Calculated properties

## Ir [Fm-3m, no. 225], non-close-packed step running along [11-2] on the (111) surface, unreconstructed monatomic step, vicinal (132) surface, terrace width 5.4 Å, Ir atom with coordination number 11 (cutoff 3.25 Å)
PBEsol results
displacement u⊥ from the bulk lattice site (normal to the vicinal plane, positive outwards): 0.06 Å
average bond length change relative to bulk: -0.2 %
mean energy of the filled d states (EF set to zero): -3.65 eV

## wurtzite ZnO, substitutional Na impurity at the Zn site, charge -1, defect conc. 1E20 cm-3, w/o free-carrier scattering
HSE06 (partly with r2SCAN force constants) + T-matrix and Boltzmann transport results
remark: the same calculation in r2SCAN missed its lab check on dopants that give free carriers; the defect's scattering is probably a little low
average inverse phonon lifetime due to defects at 1.5 THz: 1.5 ns⁻¹
average inverse phonon lifetime due to defects at 2 THz: 4.3 ns⁻¹
average inverse phonon lifetime due to defects at 3 THz: 20 ns⁻¹
average inverse phonon lifetime due to defects at 4 THz: 23 ns⁻¹

## addition reaction CrO2Cl2 + NH3 → CrO(NH2)(OH)Cl2 in the gas phase
PW6B95-D3(BJ)//ωB97X-D3(BJ) results
remark: not checked against measurements
activation enthalpy at 298 K relative to the separated reactants on the singlet surface: 137.0 kJ/mol

## Re (0001) surface, no adsorbates, etch step HF(g) → F (on 3 Re) + H (on 3 Re) (HF breaking its H-F bond), A = 1.05 nm² per surface cell
transition-state theory on rev-vdW-DF2//r2SCAN+rVV10 results
remark: not checked against measurements
log10 of the pseudo-first-order rate constant in s⁻¹ per free site, from the gas at 1 Torr and 25 °C: 4.5
log10 of the pseudo-first-order rate constant in s⁻¹ per free site, from the gas at 1 Torr and 250 °C: 3.9
log10 of the pseudo-first-order rate constant in s⁻¹ per free site, from the gas at 1 Torr and 600 °C: 3.7
common logarithm of the elementary-step rate constant in s⁻¹ at 25 °C, referenced to the adsorbed state: 10.1
common logarithm of the elementary-step rate constant in s⁻¹ at 250 °C, referenced to the adsorbed state: 10.9